Simulation summary

| Formula | Symmetry | Case | Functional | Result |
|---|---|---|---|---|
| GeRu2SiTh | I4mm | Mössbauer hyperfine parameters of 99Ru | r²SCAN | isomer shift against Ru metal (Ru) -0.35 mm/s; quadrupole coupling (Ru) -0.14 mm/s; field gradient Vzz (Ru) -1.78 ×10²¹ V/m²; field gradient's asymmetry (Ru) 0.75 |
| Fe3Si5Sm2 | P4/mnc | - | r²SCAN | largest spin moment within a sphere without 4f moments 1.06 μB; best other order less best altermagnet -1.6 meV per magnetic atom |